We ran ωB97X-D3(BJ) on the reactant complex of the gas-phase oxidative addition MoI4 + Si2H6 → Mo(SiH3)2I4 (triplet) and found that its internuclear distance R(Si-Si) of the bond that undergoes scission is 2.33 angstrom, its Mayer bond order of the silicon–silicon bond that breaks during the reaction is 0.94, its Mo-Si distance, shorter of the reaction's new bonds is 4.42 angstrom, its Mayer bond order of the shorter Mo-Si bond formed in the reaction is 0.00, its Mo–Si distance for the longer bond formed in the reaction is 4.88 angstrom and its Mayer BO of the longer Mo-Si bond created by the reaction is 0.00. When the aqueous species Si(OH)3–SiH2F (before any attack on the bond shown by the dash) is calculated with B3LYP-D4/C-PCM, the length of the Si–Si bond to the leaving group is 2.346 angstrom. When the first intermediate in the aqueous oxidation of the Si-Si bond of SiF3-SiF3 (a cluster model of silicon) by peracetic acid (3 further explicit waters, etchant at 1 mol/L, multistep oxidation; at this point: with the bond whole) is calculated with B3LYP-D4/C-PCM, the length of the Si–Si bond to the leaving group is 2.337 angstrom. We ran B3LYP-D4/C-PCM on the first intermediate in the aqueous cleavage of the Si-Si bond of SiF2-Si on an edge of a ten-atom cage cut from silicon and capped with H, as on a (100) face (a cluster model of silicon) by OH⁻ with N(CH3)4⁺ (3 further explicit waters, etchant at 1 mol/L, its parts already together, associative path; at this point: adduct) and found that its length of the Si–Si bond to the leaving group is 2.362 angstrom, its d(Si–O) of the new bond is 1.697 angstrom and its new bond–leaving group bond angle is 124 °. When the third transition state in the aqueous cleavage of the Si-Si bond of SiH2-Si on an edge of a ten-atom cage cut from silicon and capped with H, as on a (100) face (a cluster model of silicon) by F⁻ with NH4⁺ (3 further explicit waters, etchant at 1 mol/L, its parts already together, associative path; at this point: Si-O forms and H transfer) is calculated with B3LYP-D4/C-PCM, the length of the Si–Si bond to the leaving group is 4.362 angstrom, the absolute value of the imaginary frequency is 1012 1/cm, the Si···O distance for the bond being formed is 1.912 angstrom and the ∠(incoming group···central atom–leaving group) is 38 °. When the intermediate in the aqueous oxidation of the Si-Si bond of SiH(OH)-Si on an edge of a ten-atom cage cut from silicon and capped with H, as on a (100) face (a cluster model of silicon) by H2O2 with F⁻ (3 further explicit waters, etchant at 1 mol/L, its parts already together, multistep oxidation; at this point: adduct) is calculated with B3LYP-D4/C-PCM, the length of the Si–Si bond to the leaving group is 2.386 angstrom. We ran B3LYP-D4/C-PCM on the first transition state in the aqueous oxidation of the Si-Si bond of SiH(SiH3)2-SiH3 (a cluster model of silicon) by H2O2 (1 further explicit water, etchant at 1 mol/L, multistep oxidation; at this point: Si-O forms) and found that its length of the Si–Si bond to the leaving group is 2.344 angstrom and its absolute value of the imaginary frequency is 51 1/cm.